First-principles data

- CO-precovered Ru(0001) (5.9 CO per nm²) with adsorbed PF$_{3}$, 1.02 nm² surface supercell: rev-vdW-DF2 Bader net charge Q$_{ads}$ -0.03 e, work function shift upon adsorption 0.03 eV, harmonic ν$_{max}$ of the adsorbate 817 1/cm
- (CH$_{3}$)$_{3}$CN-precovered Mo(110) (1.7 (CH$_{3}$)$_{3}$CN per nm²) with adsorbed SiH$_{3}$SiH$_{2}$, 1.75 nm² surface supercell: rev-vdW-DF2 Bader net charge Q$_{ads}$ -0.54 e, work function shift upon adsorption 0.03 eV, harmonic ν$_{max}$ of the adsorbate 2146 1/cm